Calculated properties

| Compound | Space group | System | Method | Remark | Result |
|---|---|---|---|---|---|
| Sn4Si4CGe7 | Cm | - | PET-OMAD-S+D3(BJ) (machine-learned potential) | - | enthalpy of formation 0.17 eV per atom |
| Hf₃ZrO₈ | C2/m | vanadium on the Hf site (site 1 of 2), substitution level 1/12 | DD-r²SCANH | - | computed max. energy gap near EF 4.120 eV; computed energy of the lowest unoccupied state relative to the highest occupied state 4.120 eV; net spin magnetisation per cell 1 μB; maximum local spin moment 0.893 μB |
| Au₃Ag₆In₂ | - | (001) surface slab, slab thickness of about 10 Å, surface indexed in the ordered cell | HISS | doubtful | average DOS within approximately ±0.2 eV of the Fermi level 0.246 states/eV per atom |
| Sc₂Ir₆B | Fm3̄m | - | r²SCAN+SOC | - | average volume per atom 14.3 Å³/atom |
| Y₂Co₂In | C2/c | - | PBEsol | - | enthalpy of formation -0.33 eV per atom |
| K₂CaSn₂S₄ | C2/m | Caᵢ⁰ defect, relative to the pure elements, supercell of 27 atoms | HSE06 | - | defect formation energy -1.45 eV |
| Pt₅AgZn₆ | Cmmm | V_Pt⁰ defect (site 1 of 3), calculated in a cell of 36 atoms | r2SCAN | - | average outward breathing displacement of the defect's nearest neighbours -0.046 Å; largest displacement of a host atom 0.083 Å |
| (010)-oriented MoRuAl₄ surface | Cmmm | 8.5 Å thin film | PBEsol | - | surface formation energy 1.12 J/m2 |